Simulation summary

- 4H-SiC (space group P6_3mc, #186), complex formed by a scandium-for-silicon substitution and a boron-for-silicon substitution, 4H polytype, charge -1, spin 1/2, on the hexagonal site of Si and the quasi-cubic site of Si, about Cs symmetry, nucleus: C with 4 Si at 1.87 to 1.90 Å, 2.81 Å from the atom with the most spin, mean of 2 alike: DD-PBE0 on HSE06 geometries isotropic ¹³C hyperfine coupling constant 15.8 MHz, anisotropic ¹³C HFC A_aniso (A∥ = A_iso + 2A_aniso) 5.58 MHz, ∫(ρ↑ − ρ↓) dV over the atom's Voronoi cell 0.050 electrons
- C (space group Fd-3m), Ge on C's site next to O on C's site, charge +1, spin 1/2, about Cs symmetry, nucleus: C with 4 C at 1.53 to 1.55 Å, 2.32 Å from the atom with the most spin, mean of 2 alike: r2SCAN on HSE06 geometries (remark: in a test radical the isotropic part was over 25% off the all-electron value) isotropic ¹³C hyperfine coupling constant 44.7 MHz, anisotropic ¹³C HFC A_aniso (A∥ = A_iso + 2A_aniso) 5.28 MHz